DFT results

MACE-MPA-0 (machine-learned potential) gives a neutral Zn monovacancy (VZn) in rhombohedral ordered Mg0.6Zn0.4O in #166 (40-atom cell, from the pure elements) a formation energy E_f of 2.79 eV. r2SCAN meta-GGA gives a neutral Zn-on-Mg antisite in MgZn2O3 in P63mc (48-atom cell, from the pure elements) a formation energy E_f of 2.44 eV. DFT (PBE) predicts that a neutral Y vacancy in YSc2GaN4 in R3m (32-atom cell, from the pure elements) has a formation energy E_f of 7.45 eV. PET-MAD-S 1.6 (machine-learned potential) gives a neutral Ti-on-Hf antisite (site 2 of 2) in Hf2Ti2NbN5 in Cm (30-atom cell, from the pure elements) a formation energy E_f of -0.12 eV. DFT (PBEsol) predicts that a neutral N interstitial defect (N_i) in CrB-type NiB (24-atom cell, B-rich) has a formation energy E_f of 4.22 eV. DFT-LDA gives a neutral Ge vacancy in Ge3Si3N8 in P-6 (28-atom cell, from the pure elements) (remark: doubtful: it includes the strain energy of another functional's geometry) a formation energy E_f of 10.00 eV. r2SCAN meta-GGA gives a neutral Mg monovacancy (VMg) in tetragonal ordered Mg0.5Zn0.5O in #115 (32-atom cell, from the pure elements) a formation energy E_f of 8.91 eV. r2SCAN meta-GGA gives a neutral Pt interstitial (Pt_i) in hexagonal Pt5La in #191 (36-atom cell, La-rich) (remark: doubtful) a formation energy E_f of 2.37 eV. PET-OMat-S (machine-learned potential) gives a neutral Ti-on-Al antisite (TiAl) (site 1 of 8) in orthorhombic Al8MoTi3 in #44 (24-atom cell, from the pure elements) a formation energy E_f of 0.02 eV. DFT (PBEsol) predicts that a neutral O monovacancy (VO) (site 1 of 4) in rhombohedral Zr7Sr2O16 in #148 (25-atom cell, from the pure elements) has a formation energy E_f of 6.73 eV. DFT (PBEsol) gives a neutral V vacancy (next to 4 C and 2 N) in V4C3N in Pm-3m (32-atom cell, from the pure elements) a formation energy E_f of 3.78 eV. PBE+D3(BJ) gives a neutral Sr monovacancy (VSr) in cubic SrI2 in #225 (24-atom cell, Sr-rich) a formation energy E_f of 6.62 eV.